DFT results

AgAlSeS (space group I212121), -3% biaxial strain in the (001) plane, other dimensions held by PBE => calculated direct gap Eg,dir 1.708 eV
GeSiCSn (space group P3m1) by MACE-MPA-0 (machine-learned potential) => E_form 0.12 eV per atom
strontium aluminum silicide (SrAl2Si2) (space group P-3m1), (0001) in-plane biaxial strain of +3%, no out-of-plane cell relaxation by PET-MAD-S 1.6 (machine-learned potential) => strain energy Es 18.32 meV/atom, mean in-plane stress σ∥ (positive = tensile) 4.003 GPa
rubidium yttrium sulfide (RbYS2) (space group R-3m), (11-20) in-plane biaxial strain of +2%, no out-of-plane cell relaxation by PBEsol (remark: without LO-TO splitting) => maximum zone-center phonon frequency (no LO-TO splitting) 261 cm-1